First-principles data

| Formula | Symmetry | Theory | net magnetization [μ_B/atom] |
|---|---|---|---|
| BiNiO3 | P-1 | r2SCAN+U | 0.00 |
| BaPt2Au | No. 166 | PBEsol | 0.00 |
| AuHg2 | No. 140 | r2SCAN | 0.00 |
| Al2Mo3O12 | No. 60 | r2SCAN | 0.00 |
| ScAsS | No. 164 | r2SCAN | 0.00 |
| RuVO4 | No. 109 | r2SCAN | 0.17 |
| CdGa2GeSb4 | No. 82 | r2SCAN+rVV10 | 0.00 |
| BaCO3 | Pmmn | HSE06 | 0.00 |
| MgPdCu2AuBi | Cm | PBEsol | 0.00 |
| FeNiAl2 | No. 47 | r2SCAN | 0.00 |
| Ca2Mg3WC4 | No. 164 | r2SCANh | 0.00 |
| NiCuSi | No. 194 | r2SCAN | 0.00 |